the first transition state in the aqueous cleavage of the Si-O bond of Si(OSi(OH)3)(OH)2-OSi(OH)3 (a cluster model of SiO2) by HF2⁻, 3 further explicit waters, etchant at 1 mol/L, associative path; at this point: Si-F forms and H transfer by B3LYP-D4/C-PCM -> silicon–oxygen separation along the bond to the leaving group 1.649 Å, imag. freq. (abs. value) 168 cm-1, length of the forming Si–F bond 2.068 Å, entering group–reaction centre–leaving group angle 86 deg
the transition state of the gas-phase reaction Si(CH3)3(OCH3) + cyclo[OSiH2OSiH2] → Si(CH3)3(OSiH2OSiH2OCH3), singlet path; second reactant: a molecular model of a siloxane ring of two Si; surface modeled: silica by ωB97X-D3(BJ) -> Si-O distance (shorter breaking bond) 1.93 Å, Si-O Mayer bond order (shorter breaking bond) 0.52, Si-O distance (longer breaking bond) 1.97 Å, Si-O Mayer bond order (longer breaking bond) 0.54, Si-O distance (shorter forming bond) 1.77 Å, Si-O Mayer bond order (shorter forming bond) 0.75
pre-reaction complex of the gas-phase reaction Si(OCH$_{3}$)$_{3}$(CH$_{2}$CH$_{2}$CH$_{3}$) + SiH(OSiH$_{3}$)$_{3}$ → SiH(OCH$_{3}$)$_{2}$(CH$_{2}$CH$_{2}$CH$_{3}$) + Si(OCH$_{3}$)(OSiH$_{3}$)$_{3}$, singlet; second reactant: a molecular model of a hydride; surface modeled: silica by ωB97X-D3(BJ) -> Si–O distance (bond formed in the reaction) 3.03 Å, Mayer bond order of the Si–O bond formed in the reaction 0.02
second transition state in the aqueous cleavage of the Si-O bond of SiF3-OPO(OH)2 (a cluster model of phosphosilicate glass) by HF with H3O⁺, 3 further explicit waters, etchant at 1 mol/L, its parts already together, associative path; at this point: Si-O forms by B3LYP-D4/C-PCM -> silicon–oxygen separation along the bond to the leaving group 1.774 Å, imag. freq. (abs. value) 74 cm-1, length of the forming Si–O bond 2.874 Å, entering group–reaction centre–leaving group angle 79 deg
transition state 2 for aqueous-phase rupture of the Si–O bond by H$_{3}$PO$_{4}$ plus H$_{3}$O⁺ in a SiF$_{3}$-OSi(OH)$_{3}$ cluster representing SiO$_{2}$, 3 further explicit waters, etchant at 1 mol/L, its parts already together, associative path; at this point: Si-O forms by B3LYP-D4/C-PCM -> silicon–oxygen separation along the bond to the leaving group 1.688 Å, imag. freq. (abs. value) 64 cm-1, length of the forming Si–O bond 2.784 Å, entering group–reaction centre–leaving group angle 76 deg
second transition state in the aqueous cleavage of the Si-O bond of SiF3-OB(OH)2 (a cluster model of borosilicate glass) by HF2⁻, 3 further explicit waters, etchant at 1 mol/L, associative path; at this point: Si-O forms and H transfer by B3LYP-D4/C-PCM -> silicon–oxygen separation along the bond to the leaving group 1.670 Å, imag. freq. (abs. value) 89 cm-1, length of the forming Si–O bond 2.919 Å, entering group–reaction centre–leaving group angle 74 deg
fourth transition state in the aqueous cleavage of the Si-O bond of Si(OH)F2-OSi(OH)3 (a cluster model of SiO2) by HF2⁻ with NH4⁺, 3 further explicit waters, etchant at 1 mol/L, its parts already together, associative path; at this point: Si-O breaks by B3LYP-D4/C-PCM -> silicon–oxygen separation along the bond to the leaving group 2.458 Å, imag. freq. (abs. value) 47 cm-1
third intermediate in the aqueous cleavage of the Si-O bond of Si(OH)3-OSi(OH)3 (a cluster model of SiO2) by acid hydrolysis with H3O⁺, 4 further explicit waters, etchant at 1 mol/L, associative path; at this point: adduct by B3LYP-D4/C-PCM -> silicon–oxygen separation along the bond to the leaving group 2.014 Å
the gas-phase reaction Si(OCH3)3(CH2CH2CH3) + cyclo[OSiH2OSiH2OSiH2OSiH2] → Si(OCH3)2(CH2CH2CH3)(OSiH2OSiH2OSiH2OSiH2OCH3), second reactant: a molecular model of a siloxane ring of four Si; surface modeled: silica by ωB97X-D3(BJ) -> internuclear distance R(Si-O) of the ruptured bond in the reaction product 5.54 Å, Mayer bond order (MBO) of the cleaved Si–O bond in the product 0.00, Si-O distance (shorter new bond in the product) 1.62 Å, Si-O Mayer bond order (shorter new bond in the product) 1.13, Si-O distance (longer new bond in the product) 1.64 Å, Si-O Mayer bond order (longer new bond in the product) 1.18
gaseous SiO2, name: silicon dioxide by ωB97X-D3(BJ) -> silicon–oxygen distance (centre to ligand) 1.505 Å, ∠O–Si–O 180 deg
intermediate in the aqueous cleavage of the Si-O bond of Si(OSi(OH)3)F2-OSi(OH)3 (a cluster model of SiO2) by OH⁻, 3 further explicit waters, etchant at 1 mol/L, associative path; at this point: adduct by B3LYP-D4/C-PCM -> silicon–oxygen separation along the bond to the leaving group 1.659 Å
third transition state in the aqueous cleavage of the Si-O bond of Si(CH(CH3)2)(OH)2-OSiH3 (a cluster model of a low-k film or a silane's monolayer) by HF, 3 further explicit waters, etchant at 1 mol/L, associative path; at this point: Si-O breaks by B3LYP-D4/C-PCM -> silicon–oxygen separation along the bond to the leaving group 2.341 Å, imag. freq. (abs. value) 114 cm-1
the first intermediate in the aqueous cleavage of the Si-O bond of Si(CH(CH3)2)(OH)2-OSiH3 (a cluster model of a low-k film or a silane's monolayer) by HF, 3 further explicit waters, etchant at 1 mol/L, associative path; at this point: adduct by B3LYP-D4/C-PCM -> silicon–oxygen separation along the bond to the leaving group 1.815 Å, silicon–fluorine distance in the new bond 1.778 Å, new bond–leaving group bond angle 172 deg
reactant complex of the gas-phase reaction Al(CH3CH(CH3)O)(CH3)2 + SiH(NH2)3 → AlH(CH3)2 + Si(NH2)3(OCH(CH3)2), singlet; second reactant: a molecular model of a hydride on nitride; surface modeled: silicon nitride by ωB97X-D3(BJ) -> Si–O distance (bond formed in the reaction) 2.83 Å, Mayer bond order of the Si–O bond formed in the reaction 0.07
third intermediate in the aqueous cleavage of the Si-O bond of Si(OH)3-OGe(OH)3 (a cluster model of SiGe's oxide) by water, 3 further explicit waters, in pure water, associative path; at this point: adduct by B3LYP-D4/C-PCM -> silicon–oxygen separation along the bond to the leaving group 1.928 Å
second intermediate in the aqueous cleavage of the Si-O bond of SiF3-OSiH3 (a cluster model of SiO2) by acid hydrolysis with H3O⁺, 3 further explicit waters, etchant at 1 mol/L, associative path; at this point: adduct by B3LYP-D4/C-PCM -> silicon–oxygen separation along the bond to the leaving group 1.685 Å
first intermediate in the aqueous cleavage of the Si-O bond of SiF3-OB(OH)3⁻ (a cluster model of borosilicate glass) by OH⁻, 3 further explicit waters, etchant at 1 mol/L, associative path; at this point: adduct by B3LYP-D4/C-PCM (remark: continuum solvation is poor at so high a charge) -> silicon–oxygen separation along the bond to the leaving group 1.626 Å
second transition state in the aqueous cleavage of the Si-O bond of Si(NH2)2(OH)-OSiH3 (a cluster model of silicon oxynitride) by HF with H3O⁺, 3 further explicit waters, etchant at 1 mol/L, its parts already together, associative path; at this point: 2 H transfers by B3LYP-D4/C-PCM -> silicon–oxygen separation along the bond to the leaving group 1.659 Å, imag. freq. (abs. value) 436 cm-1
first transition state in the aqueous cleavage of the Si-O bond of Si(OPO(OH)2)(OSiH3)2-OSiH3 (a cluster model of SiO2) by HF, 3 further explicit waters, etchant at 1 mol/L, associative path; at this point: Si-F forms and H transfer by B3LYP-D4/C-PCM -> silicon–oxygen separation along the bond to the leaving group 1.691 Å, imag. freq. (abs. value) 166 cm-1, length of the forming Si–F bond 2.091 Å, entering group–reaction centre–leaving group angle 179 deg
TS2 (Si(OSiH$_{3}$)(OH)$_{2}$-OSiH$_{3}$ + H$_{2}$SO$_{4}$, Si–O cleavage, SiO$_{2}$ cluster model, aq.), 3 further explicit waters, etchant at 1 mol/L, its parts already together, associative path; at this point: Si-O breaks by B3LYP-D4/C-PCM -> silicon–oxygen separation along the bond to the leaving group 2.367 Å, imag. freq. (abs. value) 109 cm-1
second transition state in the aqueous cleavage of the Si-O bond of Si(CH3)3-OSiH3 (a cluster model of a low-k organosilicate) by HF, 3 further explicit waters, etchant at 1 mol/L, associative path; at this point: Si-O breaks and 2 H transfers by B3LYP-D4/C-PCM -> silicon–oxygen separation along the bond to the leaving group 1.902 Å, imag. freq. (abs. value) 448 cm-1
the third intermediate in the aqueous cleavage of the Si-O bond of SiF3-OGe(OH)3 (a cluster model of SiGe's oxide) by H3PO4, 3 further explicit waters, etchant at 1 mol/L, associative path; at this point: adduct by B3LYP-D4/C-PCM -> silicon–oxygen separation along the bond to the leaving group 1.865 Å
the intermediate in the aqueous cleavage of the Si-O bond of Si(OPO(OH)2)(OSiH3)2-OSiH3 (a cluster model of SiO2) by OH⁻, 3 further explicit waters, etchant at 1 mol/L, associative path; at this point: adduct by B3LYP-D4/C-PCM -> silicon–oxygen separation along the bond to the leaving group 1.660 Å
first transition state in the aqueous cleavage of the Si-O bond of Si(NHSiH3)2(OH)-OSiH3 (a cluster model of silicon oxynitride) by acid hydrolysis with H3O⁺, 3 further explicit waters, etchant at 1 mol/L, associative path; at this point: Si-O forms by B3LYP-D4/C-PCM -> silicon–oxygen separation along the bond to the leaving group 1.656 Å, imag. freq. (abs. value) 90 cm-1, length of the forming Si–O bond 2.314 Å, entering group–reaction centre–leaving group angle 176 deg
transition state in the aqueous cleavage of the Si-O bond of Si(OSiH3)2(CH3)-OSiH3 (a cluster model of a low-k organosilicate) by acetic acid, 3 further explicit waters, etchant at 1 mol/L, direct path with no adduct; at this point: Si-O forms, Si-O breaks and 4 H transfers by B3LYP-D4/C-PCM -> silicon–oxygen separation along the bond to the leaving group 1.780 Å, imag. freq. (abs. value) 537 cm-1, length of the forming Si–O bond 1.993 Å, entering group–reaction centre–leaving group angle 173 deg
the first transition state in the aqueous cleavage of the Si-O bond of Si(OSiH3)2(OCH3)-OSiH3 (a cluster model of SiO2) by water, 3 further explicit waters, in pure water, associative path; at this point: Si-O forms by B3LYP-D4/C-PCM -> silicon–oxygen separation along the bond to the leaving group 1.639 Å, imag. freq. (abs. value) 93 cm-1, length of the forming Si–O bond 2.215 Å, entering group–reaction centre–leaving group angle 80 deg
intermediate in the aqueous cleavage of the Si-O bond of Si(CH3)3-OSi(CH3)3 by OH⁻, 3 further explicit waters, etchant at 1 mol/L, associative path; at this point: adduct by B3LYP-D4/C-PCM -> silicon–oxygen separation along the bond to the leaving group 1.841 Å
first transition state in the aqueous cleavage of the Si-O bond of SiF-O at a corner of the cage Si4O6, whose other corners bear H (a cluster model of SiO2) by H3PO4, 3 further explicit waters, etchant at 1 mol/L, associative path; at this point: Si-O forms by B3LYP-D4/C-PCM -> silicon–oxygen separation along the bond to the leaving group 1.657 Å, imag. freq. (abs. value) 99 cm-1, length of the forming Si–O bond 2.390 Å, entering group–reaction centre–leaving group angle 82 deg
the first intermediate in the aqueous cleavage of the Si-O bond of SiF-O at a corner of the cube Si8O12, whose other corners bear H (a cluster model of SiO2) by water, 3 further explicit waters, in pure water, associative path; at this point: adduct by B3LYP-D4/C-PCM -> silicon–oxygen separation along the bond to the leaving group 1.664 Å
the gas-phase reaction Si(OCH3)3(CH2CH2CH3) + Si(OH)(CH3)(OSiH3)2 → Si(CH3)(OSiH3)2(OSi(OCH3)2(CH2CH2CH3)) + CH3OH, second reactant: a molecular model of a silanol beside a methyl; surface modeled: a low-k organosilicate by ωB97X-D3(BJ) -> length of the new silicon–oxygen bond in the first reaction product 1.63 Å, MBO of the newly formed Si–O bond in product 1 1.14, reaction-centre Si charge in the first product by Hirshfeld partitioning 0.52 e, H–O internuclear separation for the new bond in the second-listed product 0.96 Å, MBO(H–O) for the new bond in the second product 0.98
gas-phase reaction Si(CH3)3(OCH3) + cyclo[CH2SiH2CH2SiH2] → Si(CH3)3(CH2SiH2CH2SiH2OCH3), second reactant: a molecular model of a carbosilane ring of two Si; surface modeled: a low-k organosilicate by ωB97X-D3(BJ) -> first reactant's reacting Si–O bond length 1.66 Å, Mayer bond order of the first reactant's reacting silicon–oxygen bond 1.12, first reactant's Hirshfeld charge on silicon 0.43 e, separation between the Si and C atoms of the second reactant's reacting bond 1.89 Å, Mayer bond index for the Si-C bond that reacts in the second reactant 1.03, Hirshfeld partial charge on Si at the reaction site of the second reactant 0.34 e
third transition state in the aqueous cleavage of the Si-O bond of SiF2-O in the ring SiF2O(SiH2O)3 (a cluster model of SiO2) by water (helped by H3PO4), 3 further explicit waters, etchant at 1 mol/L, associative path; at this point: Si-O breaks and 2 H transfers by B3LYP-D4/C-PCM -> silicon–oxygen separation along the bond to the leaving group 1.873 Å, imag. freq. (abs. value) 591 cm-1